Simulation summary

Q: What does r²SCAN give for a neutral Au vacancy (V<sub>Au</sub>) (next to 3 As) in AsAu<sub>2</sub>PSr<sub>2</sub> (P-6m2) (24-atom supercell) (remark: doubtful)?
A: The total spin magnetic moment of the cell is 0.257 μ_B and the maximum site-projected spin moment is 0.029 μ_B.

Q: What does r²SCAN give for a Ge-for-Cr substitution (Ge<sub>Cr</sub>) in CrIr<sub>3</sub> (Pm-3m) (site fraction 1/8) (remark: doubtful)?
A: The total spin magnetic moment of the cell is 9.074 μ_B.

Task: estimate the r²SCAN result for a Ba-for-Ce substitution (Ba<sub>Ce</sub>) in CeKS<sub>2</sub> (R-3m) (site fraction 1/7).
Answer: total spin magnetic moment of the cell 5.001 μ_B and maximum site-projected spin moment 0.845 μ_B

Q: What does GGA-PBEsol give for Nb substituting for Mo in Rb2MoO2S2 (C2/c) (1 in 4)?
A: The total spin magnetic moment of the cell is 1 μ_B and the maximum site-projected spin moment is 0.283 μ_B.

Q: What does r²SCAN+rVV10 give for In substituting for Pb (site 1 of 4) in Pb4Sn2Se5Te (P3m1) (1 in 12) (remark: doubtful: the moment doesn't fit the electron count, so bands are partly filled on this k-mesh)?
A: The total spin magnetic moment of the cell is 0.556 μ_B and the maximum site-projected spin moment is 0.128 μ_B.

Task: estimate the r²SCAN+D3(BJ)-ATM result for Na substituting for Ge in α-PbO2-type GeO2 (Pbcn) (1 in 16).
Answer: total spin magnetic moment of the cell 3 μ_B and maximum site-projected spin moment 0.580 μ_B

Task: estimate the LDA result for a Ga-for-vanadium substitution (Ga<sub>V</sub>) in zircon-type O<sub>4</sub>VY (site fraction 1/8).
Answer: total spin magnetic moment of the cell 0.000 μ_B and maximum site-projected spin moment 0.000 μ_B

Q: What does GGA-PBEsol give for a neutral Zn vacancy (V<sub>Zn</sub>) (next to 2 S and 2 Se) in MgS<sub>2</sub>SeZn<sub>2</sub> (Cm) (36-atom supercell) (remark: doubtful: the moment doesn't fit the electron count, so bands are partly filled on this k-mesh)?
A: The total spin magnetic moment of the cell is 1.226 μ_B and the maximum site-projected spin moment is 0.166 μ_B.

Task: estimate the ωB97X result for a neutral O self-interstitial (O<sub>i</sub>) in CoO<sub>8</sub>Sr<sub>4</sub>Ti (Cmmm) (28-atom supercell) (remark: doubtful).
Answer: total spin magnetic moment of the cell 2 μ_B

Q: What does GGA-PBEsol give for an Ir-for-Pb substitution (Ir<sub>Pb</sub>) in orthorhombic OPb (site fraction 1/16)?
A: The total spin magnetic moment of the cell is 1 μ_B and the maximum site-projected spin moment is 0.752 μ_B.

Task: estimate the r²SCAN result for a neutral O vacancy in HgMnO3 (R-3) (40-atom cell).
Answer: total spin magnetic moment of the cell 0.000 μ_B and maximum site-projected spin moment 2.673 μ_B

Task: estimate the TASK result for a N-for-O substitution (N<sub>O</sub>) (next to 2 H) in FeH<sub>2</sub>O<sub>5</sub>P (C2/c) (3.33% N-doped) (remark: not the ground state).
Answer: total spin magnetic moment of the cell 28.95 μ_B and maximum site-projected spin moment 4.305 μ_B